With PET-OMat-S (machine-learned potential), we obtain for CoFeMoPb [F-43m] a polycrystalline longitudinal sound velocity of 4.020 km/s, a speed of sound (shear waves, polycrystal) of 1.638 km/s and a Debye temperature ΘD from the average sound velocity of 224.0 K.
Calculations on InS2Y [R-3m] with MACE-MPA-0 (machine-learned potential) yield a lowest zone-center optical phonon frequency (negative if imaginary) of 36.30 cm^-1.
Calculations on O5PbTi2 [Pmmn] (pressure: 4.5 GPa) with GFN1-xTB (tight binding) yield an atomic volume of 10 Å3/atom.
With PBEsol+SOC, we obtain for Cu4MgY [F-43m] (constrained to the MgYCo4 lattice) a calculated electronic band gap of 0.0 eV.
Calculations on Ba2InO6Ru [Fm-3m] (+1.5% biaxial strain in (111), no Poisson relaxation) with AM05 (remark: not the ground state) yield a calculated electronic band gap of 0.2 eV.
Calculations on AlInSe2Te [Cm] (ε_biax = +1.6% in the (001) plane) with rVV10 yield a density of states within about 0.2 eV of the Fermi energy of 0.101 states/eV per atom, a strain energy of 3.977 meV/atom and a mean in-plane stress (negative in compression) of 1.460 GPa.
With HISS+SOC, we obtain for CdCu2Se2SiTe2 [C2] an average electron effective mass of 0.15 m₀.
Calculations on CrCu2S4 [I-42m] (pressure: 2 GPa) with HISS yield a calculated electronic band gap of 1.5 eV.